We ran ωB97M-V/SMD//B3LYP-D4 on the intermediate in the aqueous cleavage of the Si-O bond of Si(C(CH3)3)(OH)2-OSiH3 (a cluster model of a low-k film or a silane's monolayer) by F⁻ (3 further explicit waters, etchant at 1 mol/L, associative path; at this point: adduct) and found that its Wiberg bond index (WBI) for the Si-O bond to the departing group is 0.53, its charge of the central Si in Knizia's intrinsic atomic orbital scheme is 1.77 e, its intrinsic atomic orbital (IAO) charge of the departing oxygen is -1.01 e and its Wiberg bond index of the newly formed Si–F bond is 0.45.
We ran ωB97M-V/SMD//B3LYP-D4 on the first transition state in the aqueous cleavage of the Si-O bond of SiH(OH)2-OSiH3 (a cluster model of hydrogen silsesquioxane) by OH⁻ (3 further explicit waters, etchant at 1 mol/L, associative path; at this point: Si-O forms) and found that its Wiberg bond index (WBI) for the Si-O bond to the departing group is 0.64, its charge of the central Si in Knizia's intrinsic atomic orbital scheme is 1.64 e, its intrinsic atomic orbital (IAO) charge of the departing oxygen is -1.04 e and its WBI of the forming Si–O bond is 0.19.